DFT results

(010)-oriented Ru2V3W surface [#65], 12.7 Å thick by DFT-r2SCAN → ⟨dNN⟩ 2.541 angstrom, vertical distance between the film's topmost and bottommost nuclei 10.64 angstrom, smallest interatomic separation 2.418 angstrom